crystal & symmetry & system & method & remark & result \\
\hline
SnSTe & I41md & I substituting for Te, 1 in 8 & GGA-PBEsol & - & DOS near E$_F$ (about ±0.4 eV) 0.338 states/eV per atom \\
CdAl$_2$SnO$_6$ & R3 & neutral Cd antisite on the Al site (Cd$_\text{Al}$) (site 1 of 2), simulation box of 40 atoms & TPSS & - & calculated max. energy gap near E$_F$ 2.007 eV; calculated occupied-unoccupied gap 0.000 eV \\
MgPt2In & I4/mmm & (100) surface, 10.4 Å film & HSE06 hybrid DFT & - & work function φ 4.1 eV \\
SrCu$_2$O$_2$ & I4$_1$/amd & Pt substituting for Cu (Pt$_\text{Cu}$), substituted fraction x = 1/12 & r2SCAN meta-GGA & - & cell spin magnetic moment 1 Bohr magnetons; largest atomic spin magnetic moment 0.216 Bohr magnetons \\
MgAu$_8$Al$_2$ & C2/m & (110)-oriented surface, thickness t = 7.7 Å & SCAN+rVV10 & - & work function φ 5.1 eV \\
CrCo$_5$ & Amm2 & (010)-oriented surface, thickness t = 3.7 Å & MEAM (force field) & - & surface energy per unit area 2.1 J/m2 \\
Li$_2$PdBr$_6$ & P$\bar{3}$1m & nanosheet, layer number N = 1 & TASK & - & electron affinity χ 5.8 eV \\
Hf2ZrTaS8 & Cm & As substituting for S (site 6 of 8), 1 in 16 & r2SCAN+D3(BJ) & - & a 24.34 Å; b-axis lattice constant 3.580 Å; lattice parameter c 6.221 Å; average bond length at the dopant site (3 nearest neighbors) 2.611 Å; volumetric strain based on volume per atom 1.083 % \\
Rh$_8$Cu & I4/mmm & - & PET-OMat-S (machine-learned potential) & - & average volume per atom 14 A^3/atom \\
Mg$_4$Co & I4/m & neutral missing Co atom (V$_\text{Co}$), Co-rich limit, 60-atom supercell & BEEF-vdW & doubtful: it includes the strain energy of another functional's geometry & formation enthalpy 0.4 eV \\
Zr$_2$NbTe$_6$ & C2/m & nanosheet, layer number N = 1 & HISS & - & calculated band gap 0.0 eV \\
BaInAlTe$_4$ & P4/nbm & (101)-oriented surface, thickness t = 8.1 Å & SevenNet-l3i5 (machine-learned potential) & - & surface energy per unit area 0.4 J/m2 \\